compound	space group	method	result
Mn2Ni3Si	P63/mmc, hexagonal	r2SCAN	log moment slope with log volume 0.53; hydrostatic bulk modulus 167 GPa
mohrite ((NH4)2Fe(SO4)2·6H2O)	-	r2SCAN+U+rVV10 shifted to the HSE06 gap	onset of direct absorption at 1 per μm 6.77 eV; computed onset above band gap 2.55 eV; onset of direct absorption at 10 per μm 8.03 eV; direct absorption at 589 nm 0.00 per μm; efficiency of an ideal solar cell 0.5 μm thick by direct absorption 0.0 %
PbBAsO5	P31	r2SCAN	hole mass (in the ab plane) 5.4 m_e; hole mass (along c) 1.5 m_e
Ni6AlSi	P4/mmm	r2SCAN	absorption of a small sphere in water (400 to 700 nm) 16 μm²/μm³; absorption of a small sphere in water (700 to 1350 nm) 2.7 μm²/μm³